We ran GGA-PBEsol on diffusion of the Si vacancy along the (114)[1-10] symmetric tilt grain boundary in C11b MoSi2 (remark: not checked against measurements) and found that its segregation energy from the same defect in bulk MoSi2 (negative if bound) is -2.13 eV.